Computed values

compound  system  method  remark  result
Cu-for-Zr substitution in a freestanding 1T-phase ZrS2 monolayer  -  HSE06  a further charge may be stable; a charge is only barely stable  highest stable charge 2 e; lowest stable charge -2 e
non-crystalline InGaZnO4  Ga atom (bonded to 4 O; 1.63 Å from the defect) at an O vacancy (charge 0; the missing O was bonded to 2 Ga and 1 Zn; nearest metals Ga at 1.6 Å, Zn at 1.6 Å, Ga at 1.7 Å, Zn at 3.1 Å and In at 3.3 Å)  HSE06 on r2SCAN geometries  such values missed their lab check; a learned potential made the glass  quadrupole coupling C_Q of ⁷¹Ga 8.0 MHz